DFT results

compound, case, functional, remark, result
a parallel bilayer of GaSe-type AlSe in AbbA BccB stacking, "sites lettered from the bottom, anions in capitals", rev-vdW-DF2, not checked against measurements, change in electrostatic potential from the bottom vacuum to the top vacuum -1.6 mV; rigid-layer shear mode frequency 15.0 cm⁻¹; interlayer breathing mode of rigid layers 29.9 cm⁻¹; site-averaged interlayer electrostatic potential difference φ_upper − φ_lower -2.9 mV
Al₂O₃/Ge(001) interface, added F atom (bonded to 1 Ge at 1.77 Å; 0.8 Å into the amorphous Al2O3 from the interface) at a Ge dangling bond (backed by three Ge) with added F (charge 0; 0.4 Å into the amorphous Al2O3 from the interface) in a stack, PBEsol ΔSCF on HSE06 geometries, atoms' shifts narrowly missed their lab check; one small model of the interface; the defect has rebonded away from its first site, "F 1s BE (vs. Ge VBM, calibrated to one measured peak) 683.88 eV"
monolayer of WS2, "one impact of a neutral 25 eV Ar atom, incident along the normal, on a line that passes 0.49 Å from S at the top and 1.42 Å from W 1.6 Å below the top, slab at 0 K, depths below the host's highest atom, negative above it", r2SCAN molecular dynamics, "one trajectory, not a mean", distance from the projectile to the nearest atom at 1.2 fs 3.70 Å; distance from the projectile to the nearest atom at 7.1 fs 3.06 Å; distance from the projectile to the nearest atom at 13.1 fs 2.43 Å; distance from the projectile to the nearest atom at 19.4 fs 1.87 Å; distance from the projectile to the nearest atom at 25.6 fs 1.63 Å; distance from the projectile to the nearest atom at 29.6 fs 1.74 Å
"bilayer GaSe-structure Ga₂SSe in AbbA CbbC stacking with Se faces meeting at the interface (S-Ga-Ga-Se below, Se-Ga-Ga-S above)", "stacking written from the bottom layer up, anion sites capitalized", LDA, not checked against measurements, relative energy with respect to AbbA BaaB stacking 6.55 meV per unit cell; vdW gap d_vdW (atomic plane to atomic plane) 3.144 Å; rigid-layer shear mode frequency 13.7 cm⁻¹; interlayer breathing mode of rigid layers 25.0 cm⁻¹
"aqueous conversion of [In(C6H5N3)2(H2O)4]³⁺ (octahedral, singlet, ligand bound by 2 ring N, protonated at ring N ×2) to [In(C6H5N3)2(H2O)5]³⁺ (pentagonal bipyramidal, singlet, ligand bound by 2 ring N, protonated at ring N ×2)", "balanced by liquid water; ligand, in any protonation state: benzotriazole", PBE0-D3(BJ)/SMD//B3LYP-D4 with no outer waters, not checked against measurements, standard Gibbs free energy change at 25 °C 25.7 kJ/mol
InN (space group P63mc) doped with 2.0×10²¹ cm⁻³ Te (6.25% of the N sublattice), "periodic neutral impurities, r2SCAN lattice of the undoped host, spin-orbit coupling neglected", TASK on r2SCAN geometries, not checked against measurements, band velocity renormalization v/v_undoped at the Fermi surface (corrected for Brillouin-zone folding) 0.96; spectral weight of the band crossing E_F after unfolding 75 %; Te character of the band at the Fermi surface 1.3 %; wavefunction weight of the undoped band on the replaced atom at k_F 3.9 %
gas-phase ligand exchange Ru(acac)2(CO)2 + AlH3 → RuH(acac)(CO)2 + AlH2(acac), acac: acetylacetonate, ωB97X-D3(BJ), -, "bond length r(Ru–O) (reactant 1, reacting bond) 2.05 Å; Mayer bond index for the Ru-O bond that reacts in the first reactant 0.96; q_Hirshfeld(Ru) in the first reactant 0.45 e; d(Al–H) of the reacting bond in the second reactant 1.59 Å; Mayer bond index for the Al-H bond that reacts in the second reactant 0.95; Hirshfeld (stockholder) charge of aluminum in the second reactant 0.49 e"
"bare θ-TaN(0001), ending in Ta", "C atom (in C5HF6O2; bonded to 3 F and C; one of 2 alike) of reacted hexafluoroacetylacetone (enol) (split into C5HF6O2 (on Ta) and H (on Ta)), coverage 1.12 × 10¹⁴ cm⁻²", r2SCAN+rVV10, "the surface is metastable, as it has a lower form; other products may be lower", "C-F bond length (min) 1.34 Å; longest C–F bond 1.35 Å; bond length d(C-C) 1.49 Å; height along the surface normal, measured from the adsorbate-free slab's topmost heavy atom 3.3 Å"